Compound & Symmetry & Case & Theory & Result & experimental value \\
\hline
IrP$_{2}$(010) surface & P2$_{1}$/c & 5.8 Å thick film & hybrid DFT (HSE06) & calculated E$_{g}$ 1.0 eV & bulk IrP2 (arsenopyrite, P21/c): optical gap = 1.1 eV (single crystal, 295 K, contains 0.24 wt% Sn and 0.006 wt% Cu, optical absorption) \\
ordered Hf$_{0.75}$Ti$_{0.25}$SeTe & P3m1 & $\mathrm{Ta_{Hf}}$ center (next to 3 Se and 3 Te), sublattice concentration 1/9 & r2SCAN+D3(BJ)-ATM & electronic density of states near the Fermi level (within about 0.4 eV) 0.360 states/eV per atom & - \\